Calculated properties

Ag3CoF6 (Immm) by r2SCAN+U => hole eff. mass (c direction) 1.0 m₀, hole effective mass along b 3.0 m₀, hole effective mass along the a axis 3.5 m₀
C8H8Br2O (P2_1) by r2SCAN+rVV10 => hole effective mass along b 1.3 m₀, m* of holes at 21° from the a-axis 24 m₀
K2Re3Se6 (C2/c) by r²SCAN => hole effective mass along b 0.67 m₀, hole eff. mass (c direction) 3.4 m₀, hole effective mass along the a axis 24 m₀
Ge3As2P (C2/m) by r2SCAN+rVV10 => m* of holes at 4° from the a-axis 0.15 m₀, hole effective mass along b 0.73 m₀, hole effective mass at 4° from the c* axis 2.7 m₀
AlSCl7 (Pc) by r2SCAN+rVV10 => hole mass 4° off the c-axis 2.8 m₀, hole effective mass along b 11 m₀, m_h* (4° from a*) 14 m₀
C17H18O (P-1) by r2SCAN+rVV10 => m_h* (20° from a*) 9.2 m₀, effective mass of holes in a direction inclined at 15° to [11−1] 14 m₀, effective mass of holes in a direction inclined at 11° to [011] 27 m₀
H2Si2O3 (R-3) by r2SCAN+rVV10 => m_h* (ab plane) 13 m₀, hole eff. mass (c direction) 10 m₀
Li2RuBr6 (P-31m) by r2SCAN+rVV10 => m_h* (ab plane) 2.7 m₀, hole eff. mass (c direction) 2.3 m₀
Mg2ZnNiO4 (P2/m) by r2SCAN+U => effective mass of holes in a direction inclined at 15° to [10−1] 1.7 m₀, hole effective mass along b 2.0 m₀, effective mass of holes in a direction inclined at 15° to [101] 2.3 m₀
K3CeBi3S8 (R-3m) by r2SCAN+rVV10 => m_h* (ab plane) 1.4 m₀, hole eff. mass (c direction) 14 m₀
TlAgCaF6 (P4_2nm) by r²SCAN => m_h* (ab plane) 3.2 m₀
Rb2Ag2ZrSe4 (C222) by r2SCAN+rVV10 => hole effective mass along b 0.95 m₀, hole eff. mass (c direction) 1.0 m₀, hole effective mass along the a axis 1.0 m₀
Ag2Mo2O5(SeO3)2 (C2/c) by r²SCAN => hole effective mass perpendicular to the ab plane 3.3 m₀, hole effective mass along b 11 m₀, hole effective mass along the a axis 16 m₀
CsLuCr2O8 (P-3m1) by r²SCAN => m_h* (ab plane) 4.3 m₀, hole eff. mass (c direction) 20 m₀
CdICl (P21/m) by r2SCAN+rVV10 => hole effective mass along b 0.30 m₀, hole mass 9° off the c-axis 2.0 m₀, m_h* (9° from a*) 13 m₀
RaSr2Y6O12 (P-6) by r²SCAN => m_h* (ab plane) 12 m₀, hole eff. mass (c direction) 4.7 m₀
C12H8Br2N2O2Ru (Pc) by r2SCAN+rVV10 => hole eff. mass (c direction) 1.9 m₀, hole effective mass along b 6.2 m₀
ordered Cs1.5K0.5AuSb (Pm) by r2SCAN+rVV10 => m* of holes at 10° from the a-axis 1.2 m₀, hole effective mass along b 2.0 m₀, hole effective mass at 10° from the c* axis 4.2 m₀
Mn4B2S6O25 (P-3) by r2SCAN+U => m_h* (ab plane) 33 m₀, hole eff. mass (c direction) 12 m₀
Rb3HoEr2O6 (C2/m) by r²SCAN => hole effective mass along the a axis 1.9 m₀, hole effective mass along b 1.9 m₀, hole effective mass perpendicular to the ab plane 3.5 m₀
double perovskite Sr2EuSbO6 by r²SCAN => hole effective mass along b 2.6 m₀, m_h* (24° from a*) 2.8 m₀, effective mass of holes in a direction inclined at 5° to [10−1] 4.8 m₀
AgSbS2 (P2/c) by r²SCAN => m_h* (22° from a*) 0.38 m₀, effective mass of holes in a direction inclined at 3° to [10−1] 0.48 m₀, hole effective mass along b 2.2 m₀
C4H12B10O4 (P-1) by r2SCAN+rVV10 => effective mass of holes in a direction inclined at 6° to [1−1−1] 1.5 m₀, effective mass of holes in a direction inclined at 4° to [11−1] 12 m₀
CaBi6V4O20 (P-1) by r²SCAN => effective mass of holes in a direction inclined at 11° to [101] 1.9 m₀, effective mass of holes in a direction inclined at 19° to [11−1] 3.7 m₀, effective mass of holes in a direction inclined at 22° to [011] 11 m₀